First-principles data

BeCoRhO4 (P4_122, tetragonal), (1 1 0) slab, spin-unpolarized
functional: DFT (r2SCAN)
surface formation energy: 1.97 J/m²

AcSn3 (P6_3/mmc, hexagonal), interstitial H atom
functional: DFT (r2SCAN)
binding energy of an extra hydrogen atom to the host lattice: -0.53 eV
relaxation volume of one H interstitial: 3.8 Å³
net spin moment change of the simulation cell after inserting one hydrogen atom: 0.00 μB

Gd7Cu15AuTaO32 (P1)
functional: r2SCAN+U
remark: the magnetic order is undecided
magnetic moment: 0.80 μ_B/atom

Ir2Ga (P2/m, monoclinic), (0 0 1) slab
functional: DFT (r2SCAN)
work function: 4.93 eV

Tm2Hf2O7 (P1, triclinic)
functional: hybrid DFT (HSE06)
remark: 4f levels left out
theoretical E_gap: 5.57 eV

InBF4 (Pnma, orthorhombic)
functional: DFT (r2SCAN)
ε_elec from r2SCAN: 2.57

Ca5Sn2Te8 (Immm, orthorhombic), (0 1 0) slab
functional: DFT (r2SCAN)
surface formation energy: 0.39 J/m²

Cs6Ga12Ge13Si4Sb5 (F-43m, cubic)
functional: r2SCAN+rVV10
heat of formation: -0.16 eV/atom

CoVO4 (Cc, monoclinic)
functional: r2SCAN+U
mean atomic volume: 9.3 A^3/atom

NaSbO2 (C2/c, monoclinic)
functional: DFT (r2SCAN)
mean atomic volume: 16.7 A^3/atom

LiTi2Ta6Nb10C15S6 (P31m, trigonal)
functional: DFT (r2SCAN)
shear modulus G: 86 GPa
tensile modulus: 210 GPa

Ti5Ge4 (Pnma, orthorhombic)
functional: DFT (r2SCAN)
crystal density: 6.12 g/cm³
energy above the lowest-energy combination of other phases: -22 meV/atom
cohesive energy (E_coh): 5.06 eV/atom
DOS at the Fermi level: 0.52 per eV per atom

Co2NiSi (F-43m, cubic), (1 1 0) slab
functional: DFT (r2SCAN)
work function: 4.86 eV

TiTe2 (R3m, rhombohedral)
functional: r2SCAN+D4
magnetic moment: 0.00 μ_B/atom

orpiment (As2S3) (P21/c)
functional: DFT (r2SCAN)
vertical energy gap from the conduction band edge to the next band up: 0.33 eV
minimum splitting between the top two valence bands near the VBM: 0.14 eV
smallest principal effective mass of holes: 0.41 m₀
maximum eigenvalue of the hole effective-mass tensor: 5.84 m₀
splitting between the spin-up and spin-down valence band maxima: 0.00 eV
VB1–VB2 splitting at the VBM: 0.32 eV

Hg3(BF4)2ClF3 (R-3, rhombohedral)
functional: HSE06+D3
theoretical E_gap: 3.90 eV